According to DFT (r2SCAN), P substituting for C in Nb3AlCN3 (space group Pmm2) (1 in 4) has a lattice constant a of 3.076 Å, a lattice constant b of 4.426 Å, a lattice constant c of 6.324 Å, a mean distance from the doped site to its 6 nearest neighbours of 2.401 Å and a change in volume per atom of 3.579 %.

At the PBE+D3 level, a neutral O-site vacancy (next to 2 Al, 1 Ga and 1 In) in monoclinic ordered In$_{0.5}$GaAl$_{0.5}$O$_3$ (space group Cm) (30-atom cell, chemical potentials of the pure elements) (remark: doubtful: it includes the strain energy of another functional's geometry) shows a defect formation energy of 4.20 eV.

According to DFT (PBEsol), the (010) surface of GeSiO4 (space group P21/c) (8.7 Å film) has an ionization energy of 8.48 eV.

At the DFT-LDA level, a neutral Ga-site vacancy in rhombohedral InGaO$_3$ (indium gallium oxide) (space group R3c) (40-atom supercell) shows a net spin moment of the cell of 3 μB and a largest spin moment on one atom of 0.415 μB.

At the hybrid DFT (HSE06) level, trigonal TiCrSe$_2$ (titanium chromium selenide) (space group P$\bar{3}$m1) shows a largest spin moment on one atom of 3.842 μB.

According to DFT-LDA, a 2D form of rhombohedral chromium silicon telluride (CrSiTe$_3$) (space group R$\bar{3}$) (1 monolayer) (remark: doubtful: it includes the strain energy of another functional's geometry) has an energy of formation of -0.05 eV/atom.

At the PBE+D3(BJ) level, a 2D form of monoclinic WReS$_2$Te$_2$ (space group Pm) (1 monolayer) shows a cleavage energy of 0.54 J/m2.

At the DFT (PBEsol) level, tetragonal chromium disilicide (CrSi$_2$) (space group I4/mmm) (remark: doubtful) shows a density of states within about 0.2 eV of the Fermi level of 0.104 states/eV per atom.

At the DFT (PBEsol) level, a neutral Cd-site vacancy in tetragonal KCdSb (potassium cadmium antimonide) (space group P4/nmm) (24-atom cell, chemical potentials of the pure elements) shows a defect formation energy of 1.25 eV.

According to DFT-LDA, an Ag substitutional on Ge in spinel GeFe$_2$O$_4$ (1 of 4 replaced) has a density of states within about 0.4 eV of the Fermi level of 0.612 states/eV per atom, a spin polarisation near the Fermi level of -54.46 %, a net spin moment of the cell of 34.15 μB and a largest spin moment on one atom of 3.726 μB.

At the PET-OMAD-S+D3(BJ) (machine-learned potential) level, a 2D form of orthorhombic WSSe (space group Imm2) (2-layer-thick film) shows a cleavage energy of 0.95 J/m2.

According to HSE06@PBE, a (100) slab of ordered Mg$_{0.8}$Zn$_{0.2}$O (≈13-Å-thick layer, film plane {211} in the underlying cubic frame, outermost Mg exchanged for Sn) has a calculated smallest direct gap of 2.721 eV.